CdSnO3 [R-3c]; GGA-PBEsol; minimum optical phonon frequency ω_min at the Γ point (imaginary modes negative) -85.80 cm-1; energy at which optical absorption first reaches 10 per micrometre 2.788 eV; optical reflectivity at a wavelength of 589 nm 17.64 %; refractive index n (λ = 589 nm) 2.411; extinction coefficient at 589 nm 0.273; refractive index n (λ = 193 nm) 2.072
MgMn4Se2Te3 [I-4m2]; MACE-MPA-0 (machine-learned potential); elastic tensor component C44 16.12 GPa; Voigt-Reuss-Hill Poisson ratio ν_VRH 0.354; vL (polycrystal) 3.715 km/s; polycrystalline shear wave velocity 1.768 km/s; Debye temperature from elastic constants 189.3 K
C20H12N4S4 [C2/c], at 3 GPa; r2SCAN+D3(BJ); minimum optical phonon frequency ω_min at the Γ point (imaginary modes negative) 36.68 cm-1
Sr3Al2In4 [C2/m]; PET-OMat-S (machine-learned potential); Voigt–Reuss–Hill shear modulus 23.32 GPa; VRH Young's modulus 57.40 GPa; Voigt-Reuss-Hill Poisson ratio ν_VRH 0.231; vL (polycrystal) 3.715 km/s; polycrystalline shear wave velocity 2.198 km/s; Debye temperature from elastic constants 234.2 K
MgSn5O6 [P4mm], at a pressure of 3 GPa; rev-vdW-DF2; volume 16 Å³ per atom
Al7P6Sb [Cm], [010] axis strained uniaxially by -0.75%; HSE; computed Eg^dir 1.139 eV
LuV2 [P6/mmm]; GGA-PBEsol; bulk modulus K 114 GPa
C18H10Cl2N2 [P21/c]; HSE06+D3; computed electronic band gap 2.9 eV
Pd2AlSn [P21/c], -2.4% uniaxial strain along [001]; r2SCAN+D3(BJ)-ATM (remark: doubtful); energy relative to the unstrained structure 3.400 meV per atom
HfNb3Si2C6 [P3m1]; r²SCAN; volume 13 Å³ per atom
TaRuCoGa [F-43m], (111)-plane biaxial strain: +1%; PBEsol+SOC; mean density of states in a window of roughly ±0.2 eV centred on EF 0.539 states/eV per atom; largest single-site spin moment (m_max) 0.793 μ_B; maximum absolute m_orb over all atomic sites 0.039 μ_B
CoPt5 [Amm2]; EAM (force field); Voigt–Reuss–Hill shear modulus 63.42 GPa; VRH Young's modulus 175.7 GPa; Voigt-Reuss-Hill Poisson ratio ν_VRH 0.386; vL (polycrystal) 4.146 km/s; polycrystalline shear wave velocity 1.790 km/s; Debye temperature from elastic constants 247.1 K
CF3I [Cmce]; DFT-LDA; hole conductivity effective mass (directional harmonic mean) 1.808 m_0
C14H10In2Cl4O4 [P-1]; DD-RSH-CAM+SOC; computed electronic band gap 5.8 eV
SiCl2F3I [Cmce], at a pressure of 0.5 GPa; DSH; computed electronic band gap 5.4 eV
MgNb5O12 [C2]; r²SCAN; avg. 1NN shell distance (Nb site) 1.953 Å
TiMo2S2Se4 [P3m1], -2% uniaxial strain along [1-100]; r2SCAN+D3(BJ); average transverse strain 0.412 %
BeTl2GeTe4 [Fmm2]; DFT-LDA (remark: doubtful: it includes the strain energy of another functional's geometry); energy relative to the I-42m ordering with 100% unlike pairs 13.51 meV per atom
URh2Si2 [I4/mmm]; optB86b-vdW; total magnetic moment per atom 0.0 μB/atom
alpha-CO [P213]; r2SCAN+D3(BJ); volume 20 Å³ per atom
Pd8Mn [I4/mmm], no spin; HSE; computed electronic band gap 0.0 eV
Pt6AgAu [P4/mmm], (001)-plane biaxial strain: +1.5%; PET-OMat-S (machine-learned potential); volume 16 Å³ per atom
Pt6Cu8SnPb [P-1]; r²SCAN; volume 14 Å³ per atom
MgCd3Zn2S6 [P3m1], -1% biaxial strain in the (11-20) plane; HSE; effective mass of electrons 0.21 m_0
Ag3Ge [P63/mmc]; WC; mean density of states in a window of roughly ±0.2 eV centred on EF 0.284 states/eV per atom
Zr5TaGe4 [P4/m], (001)-plane biaxial strain: +2%; GGA-PBEsol; computed electronic band gap 0.0 eV
CsCl-type PdAl; MS2; volume 14 Å³ per atom
AgAlS2 [P42/m]; WC (remark: doubtful: it relaxed to a cell whose proportions differ from the given one's by over 8%); E_f -0.7 eV atom⁻¹
Cs2PtF6 (caesium hexafluoroplatinate(IV)) [Fm-3m]; DFT-LDA (remark: doubtful); hole conductivity effective mass (directional harmonic mean) 6.615 m_0
CdZnS2 [P-4m2], (110)-plane biaxial strain: -1.6%; GGA-PBEsol; minimum optical phonon frequency ω_min at the Γ point (imaginary modes negative) 41.74 cm-1; average ε∞ 6.269; static refractive index n(0) averaged over directions 2.504
Rb2TiBrCl5 [I4mm], [110] axis strained uniaxially by +0.75%; PET-OMat-S (machine-learned potential); energy relative to the unstrained structure 0.052 meV per atom; uniaxial tensile stress (negative in compression) 0.071 GPa
Cs2Hg2S3 [C2/m]; PET-OMAD-S (machine-learned potential); Voigt–Reuss–Hill shear modulus 10.09 GPa; VRH Young's modulus 26.34 GPa; Voigt-Reuss-Hill Poisson ratio ν_VRH 0.306; vL (polycrystal) 2.482 km/s; polycrystalline shear wave velocity 1.313 km/s; Debye temperature from elastic constants 139.2 K